r2SCAN predicts that Mn2Sc (#63) has a bulk elastic modulus of 66 GPa.